According to transition-state theory on HSE06-D3(BJ)//r²SCAN+rVV10, the reaction O-[C5H10F3Si]* + Ru(EtCp)2 → O-Ru(EtCp)* + [C5H10F3Si]EtCp (Ru(EtCp)2 = bis(ethylcyclopentadienyl)ruthenium) at a full inhibitor layer of (dimethylamino)dimethyl(3,3,3-trifluoropropyl)silane (bound by SiMe2(C2H4CF3)(NMe2) + H* → SiC5H10F3* + C2H7N; 0.7 per nm²) on methylated a-SiO2 (SiOCH model) with 2.8 Si-CH3 and 1.4 OH per nm² (surface cell area 1.45 nm², p = 10 Pa) (remark: not checked against measurements; a higher saddle may lie on the way; from a constrained structure, not a true saddle; one patch of a glass that a learned potential made; the slab may have a lower form; with estimated vibrations) has a base-10 logarithm of the unimolecular rate constant from the adsorbed state in s⁻¹ at 250 °C of -20.0.
At the transition-state theory on HSE06-D3(BJ)//r²SCAN+rVV10 level, the reaction [C2H3O2]* + Mo(NMe2)4 → NMe2* + [C2H3O2]Mo(NMe2)3 (Mo(NMe2)4 = tetrakis(dimethylamido)molybdenum) at a full inhibitor layer of acetic acid (bound by AcOH + NH2* → C2H3O2* + NH3; 4.3 per nm²), less one molecule per cell, on a-Si3N4 surface bearing 4.3 NH2 groups and 4.3 NH groups per nm² (surface cell area 1.16 nm², p = 10 Pa) (remark: not checked against measurements; an unconfirmed saddle; its edge-sharing tetrahedra may be unusually reactive; one patch of a glass that a learned potential made; the slab has a lower form; with estimated vibrations) shows a base-10 logarithm of the unimolecular rate constant from the adsorbed state in s⁻¹ at 250 °C of -15.2.